Simulation summary

Task: estimate the r²SCAN+rVV10 result for Nd₄C₆H₃ [I-43d] (remark: 4f levels left out).
Answer: calculated bandgap energy 0.00 eV

Q: What does r²SCAN give for Heusler Pd₂MnAl [Fm-3m]?
A: The calculated bandgap energy is 0.00 eV.

Task: estimate the r²SCAN, from the Fermi surface result for ThCoB4 [P4/mmm].
Answer: mean free-carrier plasma frequency ωpl 4.04 eV

Q: What does PBE give for CoSi₃P₃ [Cm]?
A: The crystal density is 3.57 g cm⁻³, the formation energy with respect to competing phases is 13 meV/atom and the crystal binding energy relative to isolated atoms is 4.49 eV atom⁻¹.

Task: estimate the r²SCAN+U result for Ni₄MnO₈ [P1].
Answer: largest atomic magnetic moment 2.59 μ_B, magnetization 0.26 T and E(lowest non-FM order) − E(FM) -11 meV per magnetic atom

Task: estimate the r²SCAN result for Ca₆WMoO₁₂ [P-1].
Answer: formation energy per atom -3.00 eV atom⁻¹

Task: estimate the HSE06 result for NaAuSeS [Cm].
Answer: calculated bandgap energy 0.69 eV

Task: estimate the HSEsol result for Rb₂TlSb₃ [R3m].
Answer: cell volume per atom 35.7 Å³ per atom

Task: estimate the HSE06 result for CuInI₂ [I4/mcm].
Answer: formation energy per atom -0.41 eV atom⁻¹

Q: What does PBE give for UAgP [P6₃/mmc]?
A: The net magnetization is 0.96 μB per atom.

Q: What does r²SCAN+U give for gamma-FeO₂H [Cmcm]?
A: The crystal density is 4.19 g cm⁻³ and the formation energy with respect to competing phases is 60 meV/atom.
As measured, it has a density of 4.09 g/cm³ (lepidocrocite, specific gravity).

Q: What does r²SCAN give for Zr₄TiSn₂Sb₂ [C222₁]?
A: The formation energy per atom is -0.66 eV atom⁻¹.